InGa4Bi (space group P6/mmm), (11-20) surface, 9.5 Å film; PET-OMat-S (machine-learned potential); surface energy 0.35 J/m2
ScCoTiSi<sub>2</sub> (space group C2/m, #12), (010) facet, d<sub>slab</sub> = 7.7 Å; r2SCAN; surface energy 2.34 J/m2
NiF<sub>3</sub> (space group R-3, #148), (11-20) facet, d<sub>slab</sub> = 12.0 Å; PBEsol; surface energy 0.73 J/m2
MgCu<sub>2</sub>In (space group Fm-3m, #225), (110) facet, d<sub>slab</sub> = 11.1 Å; PET-OMat-S (machine-learned potential); surface energy 0.86 J/m2
TaW3Mo4 (space group Immm), (010) surface, 11.2 Å film; EAM (force field); surface energy 2.33 J/m2
Nb<sub>2</sub>CN (space group Cmc2<sub>1</sub>, #36), (110) facet, d<sub>slab</sub> = 4.1 Å; HSE12s (remark: doubtful: it includes the strain energy of another functional's geometry); surface energy 2.61 J/m2
CaGeO<sub>3</sub> (space group R-3, #148), (11-20) facet, d<sub>slab</sub> = 7.7 Å; rigid-ion Morse (force field); surface energy 1.39 J/m2
TiWB2 (space group Amm2), (110) surface, 5.5 Å film; PET-MAD-S 1.6 (machine-learned potential); surface energy 3.43 J/m2
Hf3Rh2CuGaAl2 (space group Amm2), (010) surface, 6.2 Å film; HSE06 (remark: doubtful: it includes the strain energy of another functional's geometry); surface energy 2.32 J/m2
FeZn<sub>2</sub> (space group Cmcm, #63), (001) facet, d<sub>slab</sub> = 6.3 Å; HSE06 (remark: doubtful: it includes the strain energy of another functional's geometry); surface energy 1.14 J/m2
Ti5AlPb2 (space group I4/mcm), (101) surface, 6.9 Å film; SevenNet-l3i5 (machine-learned potential); surface energy 1.15 J/m2
Y<sub>3</sub>PdZn<sub>3</sub>Ge<sub>2</sub> (space group P-62m, #189), (10-10) facet, d<sub>slab</sub> = 11.8 Å; PBEsol; surface energy 1.48 J/m2
Ga<sub>5</sub>Al<sub>7</sub> (space group C2/m, #12), (100) facet, d<sub>slab</sub> = 6.6 Å; HSE06 (remark: doubtful: it includes the strain energy of another functional's geometry); surface energy 0.62 J/m2
Ni6Cu3Sn2Sb (space group P-3m1), (10-10) surface, 10.8 Å film; r2SCAN; surface energy 1.45 J/m2
SrMg2P2O8 (space group P-3), (10-11) surface, 11.8 Å film; r2SCAN; surface energy 0.54 J/m2
CsNiBr<sub>3</sub> (space group P6<sub>3</sub>/mmc, #194), (11-20) facet, d<sub>slab</sub> = 14.8 Å; SevenNet-l3i5+D3(BJ) (machine-learned potential); surface energy 0.24 J/m2
Mg<sub>3</sub>CuAl<sub>3</sub>Ge<sub>2</sub> (space group P-62m, #189), (10-10) facet, d<sub>slab</sub> = 11.6 Å; HSE06 (remark: doubtful: it includes the strain energy of another functional's geometry); surface energy 0.83 J/m2
Sc<sub>2</sub>AuGa<sub>3</sub> (space group P3m1, #156), (11-20) facet, d<sub>slab</sub> = 10.8 Å; r2SCAN; surface energy 1.47 J/m2
ordered YTe<sub>0.5</sub>S<sub>0.5</sub> (space group R3m, #160), (11-20) facet, d<sub>slab</sub> = 4.0 Å; r2SCAN; surface energy 0.86 J/m2
K<sub>2</sub>HgGeSe<sub>4</sub> (space group I-42m, #121), (100) facet, d<sub>slab</sub> = 11.9 Å; BLYP (remark: doubtful: it includes the strain energy of another functional's geometry); surface energy 0.15 J/m2
ordered PdIn<sub>0.5</sub>Al<sub>0.5</sub> (space group P4/mmm, #123), (110) facet, d<sub>slab</sub> = 17.3 Å; r2SCAN; surface energy 1.09 J/m2
Pt<sub>3</sub>Al (space group Pm-3m, #221), (311) facet, d<sub>slab</sub> = 3.5 Å; r²SCAN+rVV10 (remark: doubtful: the cells may differ in a second way, such as a distortion that only some of them made, so their differences needn't come from the stated change); surface energy 2.42 J/m2
InB<sub>2</sub>P<sub>2</sub>As (space group P3m1, #156), (11-20) facet, d<sub>slab</sub> = 3.5 Å; r2SCAN; surface energy 0.37 J/m2
TiRuO<sub>4</sub> (space group P2<sub>1</sub>/c, #14), (001) facet, d<sub>slab</sub> = 7.3 Å; r2SCAN; surface energy 1.52 J/m2
BaAu3Si (space group I4mm), (100) surface, 9.3 Å film; r2SCAN; surface energy 0.72 J/m2
ScAlO<sub>3</sub> perovskite, (100) facet, d<sub>slab</sub> = 10.4 Å; HISS (remark: doubtful: it includes the strain energy of another functional's geometry); surface energy 1.84 J/m2
BaZnGa (space group Pnma, #62), (010) facet, d<sub>slab</sub> = 7.3 Å; vdW-DF-cx (remark: doubtful: it includes the strain energy of another functional's geometry); surface energy 0.91 J/m2
Mg<sub>2</sub>Ir<sub>2</sub>Al (space group Immm, #71), (100) facet, d<sub>slab</sub> = 3.9 Å; optPBE-vdW; surface energy 1.76 J/m2
SrCaGe (space group P-62m, #189), (10-10) facet, d<sub>slab</sub> = 13.9 Å; HSE03+SOC (remark: doubtful: it includes the strain energy of another functional's geometry); surface energy 0.67 J/m2
La<sub>3</sub>Ni<sub>2</sub>Ge<sub>2</sub> (space group Immm, #71), (100) facet, d<sub>slab</sub> = 8.5 Å; PBEsol; surface energy 1.20 J/m2
monoclinic NiTi, (001) facet, d<sub>slab</sub> = 9.3 Å; LDA (remark: doubtful: it includes the strain energy of another functional's geometry); surface energy 2.02 J/m2
ordered InP<sub>0.2</sub>As<sub>0.6</sub>Sb<sub>0.2</sub> (space group Imm2, #44), (010) facet, d<sub>slab</sub> = 8.7 Å; PET-OMat-S (machine-learned potential); surface energy 0.42 J/m2